Compound & Space group & System & Method & Remark & Result \\
\hline
gaseous trimethoxy(phenyl)silane (SiPh(OMe)3) & - & C atom (bonded to 2 C and Si), single molecule in vacuum & r2SCAN on r2SCAN+rVV10 geometries & - & net Bader charge of the carbon atom in the ground state -0.70 e; final-state partial charge on C from Bader analysis, including the charge of the core hole -1.48 e \\
gas-phase dissociation BBr3(PMe3)⁻ (in loosely held pieces) → BBr2(PMe3)⁻ + Br & - & - & ωB97M-V//ωB97X-D3(BJ) & not checked against measurements & dissociation energy D_0 3.83 eV \\
α-cristobalite SiO2(101) with 4.9 Si-H per nm² & - & surface O atom (bonded to 2 Si; 1.5 Å below the surface's top heavy atom; one of 4 alike) & r2SCAN on r2SCAN+rVV10 geometries & - & net Bader charge of the oxygen atom in the ground state -1.62 e; final-state partial charge on O from Bader analysis, including the charge of the core hole -0.90 e \\
amorphous InGaZnO4 (cooled at 3 K/ps) & - & O atom (bonded to 2 In and 1 Ga at 1.81 to 2.19 Å), defect-free, quenched sample 2 & HSE06 on r2SCAN geometries & such values missed their lab check; a learned potential made the glass & ¹⁷O NMR quadrupolar coupling parameter C_Q 4.59 MHz \\
gas-phase dissociation IrCp(CO)(SMe2)⁺ → IrCp(SMe2)⁺ + CO & - & - & ωB97M-V//ωB97X-D3(BJ) & not checked against measurements; far from the other functionals & dissociation energy D_0 2.36 eV \\
rutile GeO2 & P42/mnm & Si on Ge's site next to a vacancy of Ge, in its lowest form at each charge & HSE06 & the supercell may bias an open shell's anisotropy; not checked against measurements & strain derivative of the defect formation energy, dE_f/dε, for biaxial tension in the (001) plane, q = -2, E$_{F}$ at the VBM -157 meV/%; dE_f/dε for uniaxial stress ∥ [100] (ε > 0 in tension, q = -2, E$_{F}$ = E$_{VBM}$, min. over orientations) -64 meV/%; formation energy change per unit tensile strain under [100] uniaxial stress, highest value over orientations, q = -2, E$_{F}$ at the valence band maximum -23 meV/% \\
bond scission in CH$_{3}$NH* to give CH$_{3}$* and NH* on a β-Mo$_{2}$N(001) slab terminated by Mo and N atoms & - & - & harmonic transition-state theory on r2SCAN+rVV10//rev-vdW-DF2 & the same calculation in rev-vdW-DF2 missed its lab check on barriers & log10 of the forward rate coefficient in s⁻¹ at 200 °C -3.8; log10 of the forward rate coefficient in s⁻¹ at 300 °C -0.8; log10 of the forward rate coefficient in s⁻¹ at 400 °C 1.3; log10 of the backward rate constant in site⁻¹ s⁻¹ at 300 °C and unit coverages -6.4 \\
ruthenium monoaluminide & Pm-3m & substitutional Co on the Ru sublattice at an anti-phase boundary on (112), shift vector 1/2[11-1], laterally offset from the ideal fault structure & RPBE on r2SCAN geometries & not checked against measurements; the guest's magnetic state differs between sites; this method finds another magnetic state & ΔE$_{seg}$ (site adjacent to the fault plane, nearest position, negative = segregation favored) 0.021 eV \\